Simulation summary

1. NbNi4IrCuTe2 (space group C2/m): r²SCAN volume 15.5 A^3/atom
2. BaAg2GeS4 (space group I-42m): r²SCAN crystallographic density D_x 4.85 g/cm^3, E_compound − E_competing phases -33 meV atom⁻¹, cohesion energy 3.87 eV atom⁻¹ [measured: density = 4.898 g/cm³ (tetragonal, calculated from X-ray cell)]
3. VO2 (212) surface (space group P4/nmm): r²SCAN (remark: perhaps lowered by a distortion) E_surf 1.02 J/m2
4. WMoSe2S2 (0001) surface (space group P3m1): r2SCAN+rVV10 E_surf 0.21 J/m2